Formula & Space group & Method & Highest polar longitudinal optical phonon frequency [cm⁻¹] \\
\hline
La2W3O12 & C2/c & r2SCAN meta-GGA & 975 \\
Ba$_3$Zn$_3$(TeO$_6$)(PO$_4$)$_2$ & P321 & r2SCAN meta-GGA & 1099 \\
C$_5$H$_{12}$CuIN$_2$S & P$\bar{1}$ & r2SCAN and r2SCAN+rVV10 & 3158 \\
VSiF$_6$ & R$\bar{3}$ & r2SCAN+U and HSE06 & 855 \\
ScSe2 & P-1 & r2SCAN and r2SCAN+rVV10 & 322 \\
SnS$_2$O$_6$F$_2$ & P2$_1$/c & r2SCAN and r2SCAN+rVV10 & 1357 \\
gadolinium scandium oxide & Pnma & DFT (PBEsol) & 664 \\
Na$_3$In(PO$_4$)$_2$ & C2/m & r2SCAN meta-GGA & 1196 \\
BaZrGeO$_5$ & C2/c & r2SCAN meta-GGA & 795 \\
CaCo$_3$(P$_2$O$_7$)$_2$ & P2$_1$/c & r2SCAN+U and HSE06 & 1234 \\
LiBO2 & P21/c & r2SCAN meta-GGA & 1604 \\
K$_3$Cr$_{11}$S$_{18}$ & C2/m & r2SCAN and PBEsol+U & 398 \\
mazorite (tribasic barium phosphate) & - & r2SCAN meta-GGA & 1113 \\
BaTe$_3$O$_7$ & P2$_1$/c & r2SCAN meta-GGA & 792 \\
RbTbSe$_2$ & R$\bar{3}$m & r2SCAN and r2SCAN+rVV10 & 202 \\
CdZn$_4$Te$_4$Se & Imm2 & r2SCAN and r2SCAN+rVV10 & 226 \\
K$_2$CoO$_2$ & P2$_1$/c & r2SCAN+U and HSE06 & 752 \\
beta-PrZnPO & - & r2SCAN meta-GGA & 525 \\
TaSbO$_5$ & C2/c & r2SCAN meta-GGA & 985 \\
barium dicarbide & C2/c & r2SCAN meta-GGA & 321 \\
PtSiSb & Pbca & r2SCAN meta-GGA & 395 \\
barium hexafluorophosphate & P$\bar{4}$m2 & r2SCAN and r2SCAN+rVV10 & 952 \\
Na$_3$Sr$_3$GaAs$_4$ & P6$_3$mc & r2SCAN and r2SCAN+rVV10 & 246 \\
BaMn(SO4)2 & R-3 & r2SCAN+U and HSE06 & 1198 \\
Zr3O3N2 & Cm & r2SCAN meta-GGA & 796 \\
AgMg$_2$GaSe$_4$ & I$\bar{4}$2m & r2SCAN and r2SCAN+rVV10 & 324 \\
KHgSbS$_3$ & C2/c & r2SCAN and r2SCAN+rVV10 & 378 \\
SnV$_3$O$_8$ & Cm & r2SCAN+U and HSE06 & 1025 \\
RbVOF$_3$ & Pbam & r2SCAN+U and HSE06 & 1058 \\
Ni$_2$PdTiO$_6$ & R3 & r2SCAN+U and HSE06 & 736 \\
BaVF7 & P21/m & r2SCAN meta-GGA & 716 \\
Y2Mn2O7 & Fd-3m & PBEsol+U & 665 \\